gas-phase dissociative ionization e⁻ + TeMe(SiH3) → Te(SiH3)⁺ + CH3 + 2 e⁻
functional: PBE0-D3(BJ)//ωB97X-D3(BJ)
remark: not checked against measurements
thermochemical threshold at 0 K: 10.71 eV

P at the Mo/SiO2 coincidence phase boundary, (110) plane of Mo against the O-terminated (0001) plane of α-quartz SiO2, 1 solute per 1.19 nm², 17:6 surface unit cell match, twist angle 4.7°, SiO2 strain -0.9% and -4.3%
functional: r2SCAN
remark: not checked against measurements; an idealized interface, with no sites tried inside the SiO2; the partner has distorted; the conductor would break within itself first; the fracture surfaces are metastable; the bare oxygen-rich face may have a lower form
E_seg^FS, solute from a bulk substitutional site in Mo to the Mo fracture surface (negative = binding): -3.51 eV